We ran DFT-LDA on SrBi2S4 (R-3m) and found that its electron effective mass is 0.25 m_e.
When rhombohedral ordered AlSb0.625As0.375 (R3) is calculated with AM05, the energy of mixing from AlAs and AlSb in the Pa-3 structure is 23.89 meV/atom.
When cubic Na3AgI3Br (Pm-3m) is calculated with GGA-PBEsol, the bulk modulus is 24 GPa.
We ran MACE-MPA-0 (machine-learned potential) on HfRu2B2 (I4/mmm) (remark: without LO-TO splitting) and found that its highest zone-center phonon is 508 cm-1.
We ran HSE on orthorhombic ordered Ga0.4Al0.6P0.8As0.2 (Imm2) (P = 2 GPa) and found that its calculated band gap is 2.14 eV.
When orthorhombic TaW3 (Cmcm) is calculated with HISS, the calculated band gap is 0.00 eV.
When cubic hafnium(IV) nitride (Hf3N4) (Fd-3m) is calculated with PET-MAD-S 1.6 (machine-learned potential), the energy relative to the I-43d structure is -106.9 meV/atom.
We ran GGA-PBEsol on orthorhombic Zr2S (Cmcm) and found that its volume is 19.7 Å³/atom.
When tetragonal K2NaNbSe4 (I-42m) is calculated with HISS, the electron effective mass is 0.84 m_e.
When monoclinic Cs2LaBiS4 (P2/m) is calculated with GGA-PBEsol, the hole mass (harmonic mean over directions) is 0.559 m_e, the shear modulus (Hill average) is 21.79 GPa, the Young's modulus (Hill average) is 55.49 GPa, the Poisson's ratio (Hill average) is 0.273 and the longitudinal speed of sound in a polycrystal is 3.723 km/s.
We ran PET-OMat-S (machine-learned potential) on BiAsO4 (I41/a) (-0.5% biaxial strain in the (110) plane) and found that its energy relative to the unstrained cell is 0.356 meV/atom and its mean in-plane stress, positive in tension is -0.890 GPa.
When monoclinic AlB3N4 (Pm) (-1% [001] uniaxial strain) is calculated with PBEsol on HSE06 bands with spin–orbit coupling, the electron mobility at 300 K (mean over directions) is 89.02 cm²/(V s), the electron mobility at 300 K (along the stress) is 61.40 cm²/(V s), the electron mobility at 300 K (across the stress, on average) is 102.8 cm²/(V s), the hole mobility at 300 K (mean over directions) is 36.45 cm²/(V s), the hole mobility at 300 K (along the stress) is 51.99 cm²/(V s) and the hole mobility at 300 K (across the stress, on average) is 28.69 cm²/(V s).